Calculated properties

BaNd2ZnO5 (I4/mcm), (112) surface
functional: r2SCAN+rVV10
remark: may be polar
γ_surf: 1.72 J/m²

RhLaAs (110) (I4_1md, #109)
functional: DFT-r2SCAN
γ_surf: 1.08 J/m²

Co6TmSi4 (10-10) (P-6m2, #187)
functional: DFT-r2SCAN
γ_surf: 2.44 J/m²

SnZnMg (20-23) (P6_3mc, #186)
functional: DFT-r2SCAN
γ_surf: 0.74 J/m²

Mg4TeSe3 (Pmn21), (230) surface
functional: r2SCAN+rVV10
γ_surf: 0.55 J/m²

C2N2 (Pbca), (001) surface
functional: DFT-r2SCAN
γ_surf: 0.04 J/m²

Cu5Au3 (Cmmm), (110) surface
functional: RPBE
γ_surf: 0.91 J/m²

Mn2LaGe2 (112) (I4/mmm, #139)
functional: DFT-r2SCAN
γ_surf: 1.24 J/m²

Zn4CaTe5 (10-10) (P3m1, #156)
functional: r2SCAN+rVV10
γ_surf: 0.35 J/m²

cubic Sn2K2O3 (211)
functional: r2SCAN+rVV10
γ_surf: 0.71 J/m²

Hg4Cs3 (100) (C2/m, #12)
functional: r2SCAN+rVV10
remark: perhaps lowered by a distortion
γ_surf: 0.24 J/m²

CoMoB2 (001) (Pnma, #62), without spin polarization
functional: DFT-r2SCAN
γ_surf: 2.68 J/m²